Computed values

- O-vacancy defect in an a-In-La-O film composition of In:La = 5:1 (atomic), averaged over sites: DD-PBE0 + transition-state theory with r2SCAN prefactors (remark: a learned potential made the glass; not checked against measurements; only 4 of 12 sites gave a value; in r2SCAN it would probably ionise first at most sites; a larger cell would probably lower r2SCAN's barrier at most sites) log10 of the lowest-barrier hop's rate per second (charge 0, the vacancy moves, at 100 °C) -8.8, log10 of the lowest-barrier hop's rate per second (charge 0, the vacancy moves, at 250 °C) -2.4, log10 of the lowest-barrier hop's rate per second (charge 0, the vacancy moves, at 400 °C) 1.2
- oxygen vacancy (V_O) in amorphous indium gallium zinc oxide with In:Ga:Zn = 1:2:1, averaged over sites: DD-PBE0 + transition-state theory with r2SCAN prefactors (remark: a learned potential made the glass; not checked against measurements; leaves out hops that are too fast for the theory, which lowers the mean) log10 of the lowest-barrier hop's rate per second (charge +2, the vacancy moves, at 250 °C) 6.8
- interstitial Cl in amorphous Ga-Zn oxide (Ga:Zn = 2:1), mean over sites: HISS + transition-state theory with r2SCAN prefactors (remark: a learned potential made the glass; not checked against measurements; a lower hop is often missed; one hop doesn't show how mobile it is) log10 of the lowest-barrier hop's rate per second (charge -1, Cl moves to another place, at 100 °C) -6.2, log10 of the lowest-barrier hop's rate per second (charge -1, Cl moves to another place, at 250 °C) -0.9, log10 of the lowest-barrier hop's rate per second (charge -1, Cl moves to another place, at 400 °C) 2.1
- H interstitial in amorphous In-Zn-O (In:Zn = 1:5), averaged over sites: HSE06 (relaxed in HSE06) + transition-state theory with r2SCAN prefactors (remark: a learned potential made the glass; not checked against measurements; in r2SCAN it would probably ionise first at some sites; a larger cell would probably lower r2SCAN's barrier at some sites) log10 of the lowest-barrier hop's rate per second (charge -1, H moves among the metals, at 100 °C) 0.3
- interstitial O in amorphous Ga-Zn oxide (Ga:Zn = 1:5), mean over sites: DD-PBE0 + transition-state theory with r2SCAN prefactors (remark: a learned potential made the glass; not checked against measurements; it may sooner change its charge at most sites; a lower hop is often missed) log10 of the lowest-barrier hop's rate per second (charge 0, the O-O bond passes to another pair of O, at 100 °C) -8.1, log10 of the lowest-barrier hop's rate per second (charge 0, the O-O bond passes to another pair of O, at 250 °C) -2.0, log10 of the lowest-barrier hop's rate per second (charge 0, the O-O bond passes to another pair of O, at 400 °C) 1.4
- one H atom captured in an O vacancy in a-GaSnZnO_x (Ga:Sn:Zn = 1:2:4), averaged over sites: DD-PBE0 + transition-state theory with r2SCAN prefactors (remark: a learned potential made the glass; not checked against measurements) log10 of the lowest-barrier hop's rate per second (charge +1, H moves among the metals, at 100 °C) -7.7, log10 of the lowest-barrier hop's rate per second (charge +1, H moves among the metals, at 250 °C) -1.7, log10 of the lowest-barrier hop's rate per second (charge +1, H moves among the metals, at 400 °C) 1.6
- an O vacancy holding one H in amorphous In-Ga-Mg oxide (In:Ga:Mg = 1:1:1), mean over sites: HSE06 + transition-state theory with r2SCAN prefactors (remark: a learned potential made the glass; not checked against measurements) log10 of the lowest-barrier hop's rate per second (charge +1, H moves among the metals, at 100 °C) -9.5, log10 of the lowest-barrier hop's rate per second (charge +1, H moves among the metals, at 250 °C) -2.9, log10 of the lowest-barrier hop's rate per second (charge +1, H moves among the metals, at 400 °C) 0.8
- interstitial O in amorphous Ga-Zn oxide (Ga:Zn = 1:2), mean over sites: HSE06 (relaxed in HSE06) + transition-state theory with r2SCAN prefactors (remark: a learned potential made the glass; not checked against measurements; it may sooner change its charge at some sites; a lower hop is often missed) log10 of the lowest-barrier hop's rate per second (charge -2, the spare oxide ion moves on, at 100 °C) 1.8, log10 of the lowest-barrier hop's rate per second (charge -2, the spare oxide ion moves on, at 250 °C) 5.0, log10 of the lowest-barrier hop's rate per second (charge -2, the spare oxide ion moves on, at 400 °C) 6.8